DFT results

Calculations on the band of the Si-N stretch of NH2 bonded to Hf and Si (the higher in wavenumber of 2 such; one mode per cell) at the reacting site after the step N-H* + N-Hf(NH2)3* → (N)2Hf(NH2)2* + NH3 (earlier: HfCl4 binds at N-H and loses Cl as HCl, then NH3 replaces the grafted group's Cl with NH2, releasing HCl (three times)) on β-Si3N4(0001) covered with NH2 (6.0 nm⁻²) and NH (6.0 nm⁻²) (slab model with a cell area of 1.5 nm²) with r2SCAN+rVV10 (remark: such values missed their lab check in r2SCAN+rVV10; the product may have lower forms) yield a vibrational frequency in the harmonic approximation of 812 1/cm and a harmonic band position after H → D exchange of 779 1/cm.

Calculations on the band of the Si-O stretch of O bonded to Hf and Si (one mode per cell) at the reacting site before the step O-H* + O-HfCl3* → (O)2HfCl2* + HCl (earlier: HfCl4 binds at O-H and loses Cl as HCl) on amorphous SiO2 with 4.1 OH/nm² (slab model with a cell area of 1.5 nm²) with DFT-PBEsol (remark: such values missed their lab check in r2SCAN+rVV10; one small patch, and a learned potential made the glass) yield a vibrational frequency in the harmonic approximation of 1056 1/cm.

With DFT-r2SCAN, we obtain for a complex of Mo on the W site and P on the Se site in 2H-WSe2 (2H polytype, at the measured lattice, charge -1, Cs symmetry, local vibrational mode: the 3rd highest of 4) a vibrational frequency in the harmonic approximation of 343 1/cm.

With DFT-r2SCAN, we obtain for a complex of Be on the In site and O on the P site in zinc-blende InP (charge 0, C3v symmetry, local vibrational mode: the 5th highest of 8, mostly of atoms other than the defect's Be and O, 2-fold degenerate, in a phonon gap) (remark: its lab check passed, but had no case like this) a vibrational frequency in the harmonic approximation of 279 1/cm.

Calculations on a complex of an O vacancy defect and H in an interstitial position in orthorhombic HfO2 in Pca21, no. 29 (charge -3, at a 3-fold site of O, C1 symmetry, local vibrational mode: the 3rd highest of 3) with RPBE at r2SCAN's lattice (remark: the structure may be metastable in r2SCAN) yield a vibrational frequency in the harmonic approximation of 840 1/cm.

With DFT-PBEsol, we obtain for the band of the scissor of SiH2 bonded to two O (mixed with the bend of OH bonded to Ga and In; one mode per cell) at the reacting site after the step O-SiH2(NEt2)* + H2O → O-SiH2(OH)* + HNEt2 (earlier: SiH2(NEt2)2 binds at O-H and loses NEt2 as HNEt2) on amorphous InGaZnO4 with 6.9 OH/nm² (slab model with a cell area of 1.2 nm²) (remark: such values missed their lab check in r2SCAN+rVV10; one small patch, and a learned potential made the glass; the product may have lower forms) a vibrational frequency in the harmonic approximation of 987 1/cm.

With DFT-PBEsol, we obtain for the band of the Hf-Si stretch of Si bonded to three Ge and Hf (mixed with the motion of the slab's own bonds; one mode per cell) at the reacting site after the step Si-H* + HfCl4 → Si-HfCl3* + HCl on Si0.5Ge0.5(100)-(2×1), with one H on each dimer atom (1.2 nm² cell) (remark: one random arrangement of the alloy; the product may have lower forms; less sure, as it couples to atoms that were held) a vibrational frequency in the harmonic approximation of 378 1/cm.

With RPBE, we obtain for a complex of substitutional S and O in an interstitial position in diamond-cubic Ge in Fd-3m, no. 227 (at the measured lattice, charge +1, Cs symmetry, local vibrational mode: the 2nd highest of 3) (remark: the cell may be too small) a harmonic frequency calculated in the 64-atom host supercell with one k-point of 435 1/cm.

With RPBE at r2SCAN's lattice, we obtain for P on Ga's site in zinc-blende GaP in F-43m (charge 0, C3v symmetry, local vibrational mode: the 3rd highest of 3, mostly of atoms other than the defect's P, in a phonon gap) (remark: its lab check passed, but had no case like this) a harmonic frequency calculated in the 64-atom host supercell with one k-point of 298 1/cm.

Calculations on a complex of Ga on the Al site and H in an interstitial position in wurtzite AlN in P63mc, no. 186 (charge -1, Cs symmetry, local vibrational mode: the highest of 3) with DFT-r2SCAN yield a vibrational frequency in the harmonic approximation of 1706 1/cm and an ω_harm (defect H → D) of 1226 1/cm.

Calculations on a complex of a C vacancy defect and H in an interstitial position in zinc-blende SiC (3C polytype, charge 0, C2v symmetry, local vibrational mode: the highest of 2, an asymmetric Si-H-Si stretch) with DFT-r2SCAN (remark: rough, as the stretch pulls hard on its neighbours) yield a vibrational frequency in the harmonic approximation of 1311 1/cm.

With DFT-r2SCAN, we obtain for a complex of N on the O site and an Y vacancy defect in cubic Y2O3 in Ia-3, no. 206 (charge +1, C1 symmetry, further mode above the host's phonon bands: the highest of 2 calculated, largest on an O with 3 Y as neighbours) (remark: the defect has a further local mode, which wasn't calculated) a vibrational frequency in the harmonic approximation of 2710 1/cm.

With PBEsol at r2SCAN's lattice, we obtain for a complex of Ag on the Cd site and Na on the Cd site in zinc-blende CdTe in F-43m, no. 216 (charge 0, Cs symmetry, local vibrational mode: the 3rd highest of 4 found about its light atoms) (remark: may lie within the host's longitudinal optical band) a harmonic frequency calculated in the 64-atom host supercell with one k-point of 159 1/cm.

With rev-vdW-DF2, we obtain for the band of the antisymmetric deformation of CH3 bonded to C (mixed with the scissor of CH2 bonded to two C; 2 modes per cell) at the reacting site after the step O-H* + Si(nPr)Cl3 → O-Si(nPr)Cl2* + HCl on hydroxylated α-Al2O3(0001) slab bearing 15.3 bridging OH per square nanometer of surface (slab model with a cell area of 1.4 nm²) (remark: such values missed their lab check in r2SCAN+rVV10; the product may have lower forms) a harmonic vibrational frequency (intensity-weighted average) of 1445 1/cm.

With DFT-PBEsol, we obtain for the band of the antisymmetric C-H stretch of CH3 bonded to O (6 modes per cell) at the reacting site after the step Si-H* + Hf(OMe)4 → Si-Hf(OMe)3* + MeOH on H-terminated Si(100)-(2×1) (one H per dimer atom) (slab model with a cell area of 1.2 nm²) (remark: the product may have lower forms) a harmonic vibrational frequency (intensity-weighted average) of 2982 1/cm.

Calculations on the band of the symmetric C-H stretch of CH3 bonded to N (one mode per cell) at the reacting site after the step NMe2* → NMe* + CH3* (earlier: NMe2 is adsorbed alone) on uncovered (0001) face of ruthenium (slab model with a cell area of 1.0 nm²) with DFT-PBEsol (remark: such values missed their lab check in r2SCAN+rVV10; the product may have lower forms) yield a vibrational frequency in the harmonic approximation of 2916 1/cm.